{"formula": "WMoIrRh", "sg": "Pmmm", "xc": "LDA", "density of states within about 0.2 eV of the Fermi level [states/eV per atom]": 0.456, "mean Fermi velocity [10⁵ m/s]": 7.317}
{"formula": "NaScSn2O6", "sg": "R3", "xc": "DD-r2SCANH", "calculated smallest direct gap [eV]": 4.995}